Simulation summary

DFT-r2SCAN predicts that a (0001)-oriented surface of LiTbSe2 (R-3m) (alternative slab cut) (remark: may be polar) has a surface energy of 1.0 J/m2.

DFT-r2SCAN gives Ca2ScRu2 (I4/mmm) a shear modulus of 18 GPa and a Young's modulus of 47 GPa.

DFT-r2SCAN predicts that the (101) surface of BaSrScGaSnO3 (P4/nmm) has a surface energy of 0.7 J/m2.

DFT-r2SCAN gives OsIr (R-3m) a net moment of 0.0 μB/atom.

DFT-r2SCAN gives Sr4Ag7Se8 (P3m1) a density of 5.89 g/cm³, an energy above competing phases of 37 meV/atom, a cohesive energy of 3.54 eV/atom and a states at Fermi level of 0.33 per eV per atom.

DFT-r2SCAN predicts that Zr4TiC2N3 (C2/m) has a net moment of 0.0 μB/atom.

r2SCAN+rVV10 predicts that the (102) surface of AgCu2TaTe4 (P-42m) has a surface energy of 0.6 J/m2.

r2SCAN+rVV10 gives Lu2SnS4 (Fd-3m) a density of 5.46 g/cm³, an energy above competing phases of 87 meV/atom and a cohesive energy of 5.27 eV/atom.

DFT-r2SCAN predicts that Th2Ni11Zn6 (R-3m) has a net moment of 0.0 μB/atom.

r2SCAN+rVV10 predicts that a (001)-oriented surface of Ge7Se12F4 (I-4) has a semilocal ionisation energy of 7.12 eV and a semilocal electron affinity of 5.69 eV.

DFT-r2SCAN gives KHf3TaSb2S12 (P2) a shear modulus of 13 GPa and a Young's modulus of 31 GPa.

DFT-HSE06 predicts that LiMg15Al2Te18 (P-1) has a computed band gap with spin-orbit coupling of 2.86 eV.

DFT-HSE06 predicts that Ag3SiH2I3 (P2_1/m) has a computed least direct gap of 2.13 eV.

DFT-r2SCAN gives TiSn4O10 (P-1) an energy of formation of -2.1 eV/atom.

DFT-HSE06 predicts that Gd2O(CO3)2 (P321) (remark: the magnetic order is undecided) has a largest atomic moment of 6.83 μB, a magnetisation of 0.00 T and a lead of parallel spins over the best other order of 0.0 meV per magnetic atom.

DFT-HSE06 gives Cu2BeSiS4 (I-4) a computed least direct gap of 2.99 eV.

DFT-r2SCAN predicts that LaRh3O6 (C2/m) has a volume of 13 Å³/atom.

r2SCAN+rVV10 predicts that LaBO3 (Pnma) has a net moment of 0.0 μB/atom.

DFT-r2SCAN gives Ag3Hg2In (P-3m1) a net moment of 0.0 μB/atom.

r2SCAN+D4 predicts that GaTa52Se27 (P1) has a volume of 20 Å³/atom.

DFT-HSE06 gives Mg4HgS5 (R3m) a computed band gap of 2.3 eV.

DFT-r2SCAN gives a (211)-oriented surface of NbCu3Po4 (P-43m) (remark: may be polar) a surface energy of 0.5 J/m2.

DFT-r2SCAN gives Hf2Zr2WC5 (P63/mmc) an energy of formation of -0.8 eV/atom.

r2SCAN+U predicts that Ba7Cu4HgIr4O24 (P2) has a largest atomic moment of 1.06 μB, a magnetisation of 0.00 T and a lead of parallel spins over the best other order of -30 meV per magnetic atom.